Computed values

Formula & Space group & Case & Method & Remark & Top optical phonon [cm-1] \\
\hline
Sr2CdAsSb & Cmc21 & +0.5% biaxial strain in the (010) plane & PET-OMat-S (machine-learned potential) & without LO-TO splitting & 156 \\
IrCoGe$_{2}$ & Pmn2$_{1}$, No. 31 & +1% strain applied along the [010] axis & PET-MAD-S 1.6 (machine-learned potential) & without LO-TO splitting & 287 \\